First-principles data

We ran DFT (LDA) on RhAl5 [No. 123] and found that its density of states within about 0.2 eV of the Fermi energy is 0.353 states/eV per atom.

When Nb3GaN [No. 63] (ε_biax = +1.6% in the (001) plane) is calculated with hybrid DFT (HSE06), the density of states within about 0.2 eV of the Fermi energy is 0.394 states/eV per atom, the ΔE vs. the undeformed cell is 9.078 meV/atom and the mean biaxial stress (tension positive) is 6.066 GPa.